{"compound": "CsCaBi", "space_group": "P4/nmm", "system": "at 3 GPa", "method": "LDA", "remark": "doubtful", "hole effective mass m_h* harmonically averaged over directions [mₑ]": 2.231}